α-quartz SiO2(10-10) surface with 7.6 vicinal Si-OH groups per nm², etch step (*O)3Si(OH) + HF(g) + HF(g) → (*O)2SiF(OH) + *OH + HF(g) (HF breaking the Si-O back bond, with a second HF as the proton's relay), 1.31 nm² cell | transition-state theory on HSE06-D3(BJ)//r2SCAN+rVV10 with a CCSD(T) cluster correction (remark: r2SCAN+rVV10 missed its lab check on barriers; the products lie above the transition state) | log10(k/s⁻¹) for barrier crossing from the adsorbed state at 25 °C: -23.4 | log10(k/s⁻¹) for barrier crossing from the adsorbed state at 250 °C: -8.4 | log10(k/s⁻¹) for barrier crossing from the adsorbed state at 600 °C: -0.5